Calculated properties

Formula, Space group, Case, Theory, Remark, Result
gas-phase dissociative electron attachment e⁻ + MoOCl(OEt) → MoCl(OEt)⁻ + O, -, -, CCSD(T)//ωB97X-D3(BJ), not checked against measurements; a large triples correction, thermodynamic energy threshold E_thr at 0 K 5.36 eV
gas-phase dissociative ionization e⁻ + AlH(NEt2) → AlH + NEt2⁺ (rearranged) + 2 e⁻, -, -, r²SCAN-D4//ωB97X-D3(BJ), not checked against measurements, thermodynamic energy threshold E_thr at 0 K 7.83 eV
splitting of Ta((CH3)3CNH)(NH3) into Ta(NH3) and (CH3)3CNH (all species adsorbed) on nitrogen-terminated epsilon-TaN(10-11), -, -, RPBE//rev-vdW-DF2, -, activation energy (Ea) relative to the adsorbed reactant state 0.89 eV
zircon-type HfSiO4, -, "boron substitutional on silicon, global-minimum configuration found for each charge state", DD-r²SCAN, not checked against measurements, "defect relaxation volume in charge state -1 at EF = E_VBM -6.2 Å^3; relaxation volume ΔV_rel of the -1 charge state, Fermi energy at the conduction band edge -10.1 Å^3; biaxial strain coefficient of the formation energy ((001) plane, tensile strain positive) in charge state -1, Fermi energy at the valence-band maximum 88 meV/%; linear coefficient of E_f(ε) for uniaxial stress in the [100] direction, ε > 0 in tension, charge state -1, εF at the VBM 42 meV/%"
the reaction cyclo[CCHCHCHCHCH]* → CHCHCHCHCHC* on Ru/Si-terminated CsCl-type RuSi(110), -, -, RPBE//rev-vdW-DF2, not checked against measurements, "energy change of the surface reaction, each species adsorbed on its own 1.26 eV"
O vacancy near the interface in HfO2/SiO2/Si(001), -, "2.1 Å into the amorphous SiO2 from interface 2, the first interface of SiO2 with HfO2, at a site bonded to 2 Si", HSE06, one site in one model; one charge is only metastable; includes a wider rearrangement of the stack; not converged with the cell's size; this method missed its lab check; includes rebonding, ΔQ (+1/0) 27.8 amu^½ Å
interstitial O in a stack of orthorhombic Hf0.5Zr0.5O2 between W(001) electrodes with 6.0 more O per nm², -, at an areal concentration of 7.5 × 10¹³ cm⁻² in the electrode's outer atomic plane at interface 2, r2SCAN, one site in one model; includes a wider rearrangement of the stack; only its sign was checked against measurements, "ΔΦB,n (> 0 when the effective work function increases) -0.06 eV"
layered Ruddlesden-Popper perovskite Sr2HfO4, -, "(001) thin film, -2% biaxial epitaxial strain, Pbca symmetry", LDA, not checked against measurements, total-energy difference (strained minus stress-free cell) 25.3 meV per formula unit; mean of the two in-plane principal stresses (tension taken as positive) -1.5 GPa
the reaction CH2CHCHCHO* → CH2CHCHCO* + H* on Ru(0001), -, -, rev-vdW-DF2, this method missed its lab check, activation energy (Ea) relative to the adsorbed reactant state 0.23 eV
"Si0.5Ge0.5(100)-(2×1), with one H on each dimer atom", -, "O atom (in CH3O2; bonded to C, and to Si of the surface) of reacted HCOOH (turned into CH3O2 (with H from the slab, on Si)), coverage 0.82 per nm²", PBEsol ΔSCF on r²SCAN+rVV10 geometries, not checked against measurements; one random arrangement of the alloy; other products may be lower, O 1s core-level shift (CLS) from the line of O bound to C in gas-phase HCOOH -2.59 eV
antipolar orthorhombic Pbca Hf0.5Zr0.5O2 with an aluminum cation fraction of 6.25% and a compensating oxygen-vacancy concentration of 1.56% of O sites, -, "polar-phase (111) in-plane lattice, ε∥ = +1%, this phase in its lowest-energy epitaxial orientation, single quasirandom Hf15Zr15Al2O63 supercell", r2SCAN, not checked against measurements, energy relative to the polar o-phase (Pca2_1) film 5.6 meV per formula unit
Pb2ZrTiO6 (lead zirconium titanium oxide), R3m, "molybdenum substitutional on titanium, atoms exchanged with reservoirs of the pure elements", rev-vdW-DF2 with HSE06 band edges, not checked against measurements, defect formation energy E^f for a mid-gap Fermi level 3.18 eV; equilibrium charge state for a mid-gap Fermi level 2 e
gas-phase dissociative ionization e⁻ + GaCl(OMe) → Ga(OMe) + Cl⁺ + 2 e⁻, -, -, B2GP-PLYP-D3(BJ)//ωB97X-D3(BJ), not checked against measurements, thermodynamic energy threshold E_thr at 0 K 15.00 eV
amorphous 4:1:1 indium-gallium-zinc oxide, -, "O atom (bonded to 3 In and 1 Ga; 3.01 Å from the defect) at interstitial H (charge +1; as a hydroxyl; nearest metals In at 2.7 Å, In at 2.7 Å, In at 2.8 Å, In at 3.0 Å and In at 3.1 Å)", LAK on r²SCAN geometries, such values missed their lab check; a learned potential made the glass; the structure isn't a minimum in HSE06; includes a lasting rearrangement of the glass, ¹⁷O C_Q 3.00 MHz
amorphous Ga-Zn oxide (Ga:Zn = 1:1), -, "Ga atom (neighbours O at 1.77, 1.80 and 1.81 Å; nearest metal Zn at 2.93 Å; 2.48 Å from the defect) at an O vacancy (charge +2; the missing O was bonded to 1 Ga and 3 Zn; nearest metals Ga at 2.5 Å, Zn at 2.6 Å, Zn at 2.7 Å, Zn at 2.8 Å and Ga at 3.6 Å)", LAK on r²SCAN geometries, such values missed their lab check; a learned potential made the glass; includes a lasting rearrangement of the glass, C_Q(⁷¹Ga) 59.5 MHz; η (EFG) 0.19
first intermediate in the aqueous cleavage of the Si-N bond of Si(OSiH3)3-NHSiH3 (a cluster model of silicon oxynitride) by water, -, "3 further explicit waters, in pure water, associative path; at this point: adduct", ωB97M-V/SMD//B3LYP-D4, -, Si-N WBO (bond to leaving group) 0.75; central Si atomic charge (IAO) 1.82 e; IAO atomic charge on the departing N atom -1.16 e